r2SCAN+rVV10 predicts that the band of the bend of CH bonded to two C and two Mo (mixed with the skeletal bend at CH bonded to two C and two Mo; bend of CH bonded to two C and Mo; the 5th highest in wavenumber of 5 such; one mode per cell) at the reacting site after the step C5H5* → C5H4* + H* (earlier: Cp is adsorbed alone) on adsorbate-free Mo(110) (cell area 1.1 nm²) (remark: such values missed their lab check in r2SCAN+rVV10; the product may have lower forms) has a harm. freq. of 830 1/cm.

rev-vdW-DF2 gives the band of the Si-O stretch of OH bonded to Si (mixed with the bend of OH bonded to Si; motion of the slab's own bonds; the lower in wavenumber of 2 such; one mode per cell) at the reacting site after the step O-SiMe3* + AlMe3 → O-AlMe2* + SiMe4 (earlier: SiMe3(NMe2) binds at O-H and loses NMe2 as HNMe2) on α-cristobalite SiO₂(101) surface with 4.9 single silanol groups per nm² (cell area 1.6 nm²) (remark: such values missed their lab check in r2SCAN+rVV10; the product may have lower forms) a harm. freq. of 909 1/cm.

r2SCAN meta-GGA predicts that Be on In's site next to P on In's site in zinc-blende InP (F-43m) (charge -1, Cs symmetry, local vibrational mode: the 10th highest of 13 found about its light atoms, in a phonon gap) (remark: its lab check passed, but had no case like this; further local modes may be missing; the cell may be too small) has a harm. freq. of 238 1/cm.

RPBE at r2SCAN's lattice gives a nitrogen-for-oxygen substitution in ordered Hf₀.₅Zr₀.₅O₂ (Pc, no. 7) (polar orthorhombic phase, Hf and Zr in alternate (001) planes, charge +2, at a 3-fold site of O, C1 symmetry, local vibrational mode: the only one, mainly a stretch of O-N) (remark: its lab check passed, but had no case like this) a harm. freq. of 942 1/cm.